hexagonal RhAc in P6$_{3}$/mmc, hexagonal was studied in r²SCAN, where its net magnetization equals 0.00 μB per atom. triclinic Ga$_{2}$Mg$_{4}$La$_{8}$Ge$_{2}$O$_{23}$ in P1, triclinic was studied in r2SCAN+U, where its net magnetization equals 0.00 μB per atom. orthorhombic NiLuAs in Pnma, orthorhombic was studied in r²SCAN, where its net magnetization equals 0.00 μB per atom. BaSrTiO4 in P4/nmm was studied in r²SCAN, where its net magnetization equals 0.00 μB per atom. monoclinic AlZn$_{2}$CuZr$_{2}$ in C2/m, monoclinic was studied in r²SCAN, where its net magnetization equals 0.36 μB per atom. Fe5B6 in Cmmm was studied in r²SCAN, where its net magnetization equals 0.83 μB per atom. tetragonal In$_{2}$SeS$_{2}$ in I4$_{1}$md, tetragonal was studied in r2SCAN+rVV10, where its net magnetization equals 0.00 μB per atom. monoclinic Ti$_{5}$HfC$_{3}$ in C2/m, monoclinic was studied in r²SCAN, where its net magnetization equals 0.00 μB per atom. Rh$_{2}$Pb$_{2}$O$_{7}$ pyrochlore was studied in SCAN, where its net magnetization equals 0.00 μB per atom. trigonal Hf$_{4}$La$_{3}$RbSb$_{2}$Te$_{2}$O$_{24}$ in P$\bar{3}$, trigonal was studied in r²SCAN, where its net magnetization equals 0.00 μB per atom. orthorhombic SnCu$_{2}$BaSe$_{4}$ in Ama2, orthorhombic was studied in r2SCAN+rVV10, where its net magnetization equals 0.00 μB per atom. Li2MnO2 in Ibca was studied in r2SCAN+U, where its net magnetization equals 0.00 μB per atom. Within GGA-PBEsol, orthorhombic InNiLa in Pnma, orthorhombic is found to have a net magnetization of 0.00 μB per atom. Within r²SCAN, TaAg55Al8 in P4/mmm is found to have a net magnetization of 0.00 μB per atom. trigonal BiLaPbO$_{6}$ in P312, trigonal was studied in r²SCAN, where its net magnetization equals 0.00 μB per atom. Within r2SCAN+rVV10, cubic TaTl$_{3}$S$_{4}$ in I$\bar{4}$3m, cubic is found to have a net magnetization of 0.00 μB per atom. Within r2SCAN+rVV10, hexagonal RhLa$_{5}$Te$_{4}$ in P6$_{3}$/mmc, hexagonal is found to have a net magnetization of 0.00 μB per atom. hexagonal TiAs in P6$_{3}$/mmc, hexagonal was studied in LAK, where its net magnetization equals 0.00 μB per atom. monoclinic Ta$_{2}$SbSe$_{2}$ in P2$_{1}$/m, monoclinic was studied in r2SCAN+D3, where its net magnetization equals 0.00 μB per atom. triclinic V$_{5}$Al$_{7}$LiS$_{16}$ in P1, triclinic was studied in r2SCAN+rVV10, where its net magnetization equals 0.10 μB per atom. trigonal Al$_{2}$Ni$_{2}$Si in P$\bar{3}$m1, trigonal was studied in r²SCAN, where its net magnetization equals 0.00 μB per atom. orthorhombic CaSr$_{3}$Se$_{4}$ in Cmmm, orthorhombic was studied in r2SCAN+rVV10, where its net magnetization equals 0.00 μB per atom. tetragonal MgBiSbO$_{6}$ in P4$_{2}$nm, tetragonal was studied in r²SCAN, where its net magnetization equals 0.00 μB per atom. LaCu2AlS4 in P3121 was studied in r2SCAN+rVV10, where its net magnetization equals 0.00 μB per atom.